Calculated properties

- Au₂AgIn₂Sn (P4̄m2), -0.75% biaxial strain in the (001) plane: HSE12s (remark: doubtful) energy relative to the unstrained structure 0.870 meV/atom
- Cu2O (Pn-3m), +2.25% uniaxial strain along [111]: rigid-ion Morse (force field) energy relative to the unstrained structure 1.077 meV/atom, axial stress under uniaxial loading (tensile positive) 1.187 GPa
- WMoIrCo (Pmmm), -1.2% biaxial strain in the (001) plane: PET-OMat-S (machine-learned potential) energy relative to the unstrained structure 5.898 meV/atom, mean in-plane stress (negative in compression) -5.690 GPa
- PdSe₂ (Pa3̄), +1.5% biaxial strain in the (001) plane: PET-OMAD-S (machine-learned potential) energy relative to the unstrained structure 2.270 meV/atom, mean in-plane stress (negative in compression) 1.344 GPa
- Ca6ZrSe8 (Fm-3m), -2.25% biaxial strain in the (001) plane, other dimensions held: PET-MAD-S 1.6 (machine-learned potential) energy relative to the unstrained structure 10.56 meV/atom, mean in-plane stress (negative in compression) -2.933 GPa
- rock-salt BaTe, +1.5% biaxial strain in the (001) plane: WC energy relative to the unstrained structure 4.435 meV/atom, mean in-plane stress (negative in compression) 1.099 GPa
- In3GaSe2S2 (R3m), +1.5% uniaxial strain along [11-20]: r2SCAN+D3(BJ) energy relative to the unstrained structure 1.290 meV/atom, axial stress under uniaxial loading (tensile positive) 1.026 GPa
- Y₃Ru₂Ni (P4/mmm), +1% biaxial strain in the (110) plane: SevenNet-0 (machine-learned potential) energy relative to the unstrained structure 1.185 meV/atom, mean in-plane stress (negative in compression) 0.940 GPa
- Cu₂SnTe₃ (Imm2), +1% biaxial strain in the (010) plane: HSE12s energy relative to the unstrained structure 1.686 meV/atom, mean in-plane stress (negative in compression) 0.910 GPa
- CaBi (P63/mmc), +1.6% biaxial strain in the (0001) plane: PET-OMat-S (machine-learned potential) energy relative to the unstrained structure 4.647 meV/atom, mean in-plane stress (negative in compression) 1.271 GPa
- Al₂Se₅ (I4/m), +2% uniaxial strain along [100], other dimensions held: DFT (r2SCAN) energy relative to the unstrained structure 1.650 meV/atom, axial stress under uniaxial loading (tensile positive) 1.027 GPa
- ZrRu₂Sn (Fm3̄m), +1% biaxial strain in the (001) plane: MACE-MPA-0 (machine-learned potential) energy relative to the unstrained structure 3.055 meV/atom, mean in-plane stress (negative in compression) 2.936 GPa